Simulation summary

wurtzite GaP (P63mc), +1.5% uniaxial strain along [1-100], other dimensions held
functional: PBEsol
lowest optical-branch frequency at the BZ center (negative for an imaginary mode): 74.17 cm^-1

Ge1 O4 Zr1 (P-4m2, No. 115)
functional: PBE
lowest optical-branch frequency at the BZ center (negative for an imaginary mode): 60.37 cm^-1

trigonal Se, -0.8% equibiaxial strain in (0001)
functional: PBE+D3(BJ)
lowest optical-branch frequency at the BZ center (negative for an imaginary mode): 127.6 cm^-1

ordered Ge0.75Si0.25 (P-4m2, No. 115), -0.75% [100] uniaxial strain
functional: GFN1-xTB (tight binding)
lowest optical-branch frequency at the BZ center (negative for an imaginary mode): 69.30 cm^-1

CuAu-ordered GaP0.5As0.5
functional: GFN1-xTB (tight binding)
lowest optical-branch frequency at the BZ center (negative for an imaginary mode): 75.92 cm^-1

ordered HgS0.25Se0.25Te0.5 (P3m1, No. 156)
functional: PET-OMat-S (machine-learned potential)
lowest optical-branch frequency at the BZ center (negative for an imaginary mode): 17.27 cm^-1

CuS (P42/mmc)
functional: LDA
lowest optical-branch frequency at the BZ center (negative for an imaginary mode): 124.9 cm^-1

Al1 N2 Y1 (C2, No. 5)
functional: PET-OMat-S (machine-learned potential)
lowest optical-branch frequency at the BZ center (negative for an imaginary mode): -207.3 cm^-1

N5 W3 Zr2 (R-3m, No. 166)
functional: PET-OMat-S (machine-learned potential)
lowest optical-branch frequency at the BZ center (negative for an imaginary mode): -82.12 cm^-1

Br2 I1 Rb1 Sn1 (P4/mmm, No. 123)
functional: PBE
lowest optical-branch frequency at the BZ center (negative for an imaginary mode): -34.13 cm^-1

Re1 Ru1 Ta2 (Fm-3m, No. 225)
functional: MS2
lowest optical-branch frequency at the BZ center (negative for an imaginary mode): 152.8 cm^-1

Hg1 Li1 Na1 (P-6m2, No. 187)
functional: PBE
lowest optical-branch frequency at the BZ center (negative for an imaginary mode): -36.20 cm^-1

Al2 Fe1 O6 Sc1 (P-3m1, No. 164)
functional: PET-OMat-S (machine-learned potential)
remark: not the ground state
lowest optical-branch frequency at the BZ center (negative for an imaginary mode): 120.3 cm^-1

ordered WS0.5Se1.5 (P-6m2, No. 187)
functional: PBE+D3(BJ)
lowest optical-branch frequency at the BZ center (negative for an imaginary mode): 18.13 cm^-1

N2 Si1 Zn1 (R3m, No. 160), (0001) biaxial strain, ε∥ = +1.6%, ε⊥ = 0
functional: PBE
lowest optical-branch frequency at the BZ center (negative for an imaginary mode): 166.7 cm^-1

CaCl2-type CaBr2 (Pnnm, No. 58)
functional: vdW-DF-cx
lowest optical-branch frequency at the BZ center (negative for an imaginary mode): 42.75 cm^-1

Ga1 S1, sheet, fixed GaSe cell
functional: PET-OMAD-S (machine-learned potential)
lowest optical-branch frequency at the BZ center (negative for an imaginary mode): 68.75 cm^-1

Ga4P3Sb (Cm)
functional: r2SCAN
lowest optical-branch frequency at the BZ center (negative for an imaginary mode): 60.46 cm^-1

Se2 Sn1, sheet, fixed ZrSe2 cell
functional: optB88-vdW
lowest optical-branch frequency at the BZ center (negative for an imaginary mode): 110.9 cm^-1

epsilon-CoSi
functional: PBE
lowest optical-branch frequency at the BZ center (negative for an imaginary mode): 187.8 cm^-1

Co3 Ge1 Pd1 Si3 (Pm, No. 6)
functional: MACE-MPA-0 (machine-learned potential)
lowest optical-branch frequency at the BZ center (negative for an imaginary mode): 115.1 cm^-1

Li2 Ni1 O4 Zr1 (C2/m, No. 12)
functional: MACE-MPA-0 (machine-learned potential)
lowest optical-branch frequency at the BZ center (negative for an imaginary mode): 124.4 cm^-1

Al1 As3 Ga2 (Imm2, No. 44), +3% [010] uniaxial strain
functional: GFN1-xTB (tight binding)
lowest optical-branch frequency at the BZ center (negative for an imaginary mode): 62.41 cm^-1

As1 Au1 Cu2 S4 (P-42m, No. 111)
functional: WC
lowest optical-branch frequency at the BZ center (negative for an imaginary mode): 21.78 cm^-1

S1 Se1 Zr1, sheet
functional: LDA
lowest optical-branch frequency at the BZ center (negative for an imaginary mode): 120.5 cm^-1

Ca2 O6 Pb1 Ti1 (Fm-3m, No. 225)
functional: SevenNet-0 (machine-learned potential)
lowest optical-branch frequency at the BZ center (negative for an imaginary mode): -227.2 cm^-1

Sb2GaP3 (Imm2)
functional: PBEsol
lowest optical-branch frequency at the BZ center (negative for an imaginary mode): 66.52 cm^-1

tetragonal BaTiO3 (P4mm, No. 99), uniaxial ε_[001] = +1.6%, ε⊥ = 0
functional: PBE
lowest optical-branch frequency at the BZ center (negative for an imaginary mode): -127.4 cm^-1
direction-averaged optical dielectric constant: 5.716
mean long-wavelength refractive index: 2.391
Δn (ne − no): -0.236
measured: unstrained BaTiO3 (P4mm): electronic permittivity 5.76 (square of refractive index), refractive index 2.4 (average index), size of the birefringence 0.064 (single crystal, at 600 nm)

S2 Sn1, sheet, +2% uniaxial strain along the shortest lattice vector
functional: MACE-MPA-0 (machine-learned potential)
lowest optical-branch frequency at the BZ center (negative for an imaginary mode): 191.9 cm^-1

L12 CuAu3
functional: PET-OMat-S (machine-learned potential)
lowest optical-branch frequency at the BZ center (negative for an imaginary mode): 75.33 cm^-1

hexagonal WC (P-6m2)
functional: BLYP
lowest optical-branch frequency at the BZ center (negative for an imaginary mode): 508.9 cm^-1

Cr1 Mo1 O6 (Pm, No. 6)
functional: PBE+D3(BJ)
lowest optical-branch frequency at the BZ center (negative for an imaginary mode): 70.04 cm^-1